Ti4Nb3Al9 (space group P4/mmm), (001) in-plane biaxial strain of -2% / DFT-PBEsol / density of states within about 0.4 eV of the Fermi level: 0.630 states/eV per atom / mean in-plane stress, positive in tension: -4.811 GPa
Cd4SeTe3 (space group Pm) / DFT (r2SCAN) (remark: without LO-TO splitting) / top optical phonon: 171 cm⁻¹
CsCl-type LuHg (space group Pm-3m) / DFT-PBEsol / density: 13.45 g/cm³ / mean distance to the nearest neighbour: 3.112 Å / lattice constant a: 3.593 Å / mean distance from the Lu site to its 8 nearest neighbours: 3.112 Å [experiment: a = 3.607 Å (CsCl type, 298 K)]
W5Mo2 (space group C2/m), (010) in-plane biaxial strain of -1.6% / DFT-PBE / lattice constant a: 9.384 Å / lattice constant b: 4.558 Å / lattice constant c: 5.193 Å / density: 16.70 g/cm³ / mean distance to the nearest neighbour: 2.706 Å / shortest distance from Mo to its first shell of neighbours: 2.704 Å
WMoO6 (space group Fm-3m) / DFT-PBE / lowest optical phonon at the zone centre (negative if imaginary): -575.4 cm⁻¹
LuInGa2O6 (space group R3), on the lattice of ScInGa2O6 / HSE03 / calculated band gap: 3.89 eV
cinnabar-phase cadmium(II) telluride / DFT-PBE (remark: doubtful: the gap is so narrow that the bands may be crossed or inverted) / calculated smallest direct gap: 0.102 eV [experiment: CdTe (cubic, F-43m): band gap = 1.44 eV (direct)]
Al2NP (space group P3m1) / PET-OMat-S (machine-learned potential) / volume: 15.3 Å³ per atom
Pb5CdS4Se2 (space group Amm2) / rev-vdW-DF2 / volume: 26.2 Å³ per atom
In2GaAlO6 (space group P-6m2), [0001] axis strained uniaxially by +1% / DFT-PBE / calculated band gap: 1.65 eV
Ti2N2S (space group Cmc21) / DFT-PBEsol / mean electron mass: 0.96 electron masses
CSi9 (space group Imm2) / PET-OMat-S (machine-learned potential) / elastic Debye temperature: 655.8 K
SnGeO2 (space group I4mm) / r2SCAN+rVV10 / volume: 15.4 Å³ per atom
InGa3O6 (space group R3), (0001) in-plane biaxial strain of +1.5% / CHGNet 0.3.0 (machine-learned potential) / energy relative to the unstrained cell: 4.835 meV/atom / mean in-plane stress, positive in tension: 4.628 GPa
ZrV5CN5 (space group P3m1), cell parameters taken from ZrNb5CN5 / DFT (r2SCAN) / density of states within about 0.4 eV of the Fermi level: 0.525 states/eV per atom
Co2Ni2Cu (space group R3m), (0001) in-plane biaxial strain of +1.5% / DFT-PBEsol / net moment: 0.85 μB per atom
Cs4BiTaF12 (space group P-3m1), [1-100] axis strained uniaxially by -1% / DFT-PBE / lattice constant a: 6.673 Å / lattice constant c: 10.93 Å / density: 4.498 g/cm³ / mean distance to the nearest neighbour: 2.301 Å / shortest distance from Cs to its first shell of neighbours: 2.860 Å / longest distance from Cs to its first shell of neighbours: 3.370 Å
KTlTeCl6 (space group P42/mmc), at 1.5 GPa / DFT (LDA) / lattice constant a: 6.792 Å / lattice constant c: 9.603 Å / density: 4.377 g/cm³ / mean distance to the nearest neighbour: 2.701 Å / shortest distance from K to its first shell of neighbours: 3.393 Å / longest distance from K to its first shell of neighbours: 3.398 Å
In2Ga3PAs4 (space group R3m) / DFT (r2SCAN) / lattice constant a: 4.104 Å / lattice constant c: 50.38 Å / density: 5.216 g/cm³ / mean distance to the nearest neighbour: 2.462 Å
1T-PdSe2 (space group P-3m1), at 3 GPa / PW91 / density of states within about 0.2 eV of the Fermi level: 0.433 states/eV per atom
half-Heusler lithium zinc arsenide (space group F-43m) / r2SCAN+D3(BJ) / elastic constant C44: 54.40 GPa / Poisson's ratio (Hill average): 0.193 / longitudinal speed of sound in a polycrystal: 5.147 km/s / transverse speed of sound in a polycrystal: 3.173 km/s / elastic Debye temperature: 407.1 K
NiW3 (space group Fm-3m) / DFT-PBEsol / bulk modulus: 289 GPa
Ta3NbO10 (space group Pm), (010) in-plane biaxial strain of -2.4% / DFT-PBEsol / calculated band gap: 1.68 eV
Zr2P3I3 (space group Pm) / DFT (LDA) (remark: doubtful: it includes the strain energy of another functional's geometry) / energy of formation: -0.74 eV per atom
VSnSe4, free-standing 2D crystal, uniaxially strained in-plane by -1%, normal to a shortest lattice vector / DFT-PBE / density of states within about 0.2 eV of the Fermi level: 0.475 states/eV per atom
CsKPb2I6 (space group P4/mmm) / PET-OMAD-S (machine-learned potential) / energy of formation: -1.07 eV per atom
Ga2B3N3As2 (space group Cm) / DFT-PBE / hole mass (harmonic mean over directions): 0.258 m_e
ZrCuSi2 (space group P4/nmm), (001) biaxial strain, ε_∥ = -3%, ε_⊥ = 0 / DFT-PBE (remark: without LO-TO splitting) / top optical phonon: 386 cm⁻¹
InGa5N6 (space group P3m1), (0001) in-plane biaxial strain of -1.5% / DFT (r2SCAN) / lattice constant a: 3.195 Å / lattice constant c: 16.06 Å / density: 6.404 g/cm³ / mean distance to the nearest neighbour: 1.954 Å / shortest distance from In to its first shell of neighbours: 2.067 Å / longest distance from In to its first shell of neighbours: 2.173 Å
Ge3TiO8 (space group P2/m), cell parameters taken from Ge3HfO8 / DFT-PBEsol / mean electron mass: 0.31 electron masses
alpha-quartz germanium(IV) oxide / WC / energy relative to the Fd-3m structure: -253.2 meV/atom
cubic ZrO2 (space group Fm-3m) / SevenNet-l3i5 (machine-learned potential) / elastic Debye temperature: 585.3 K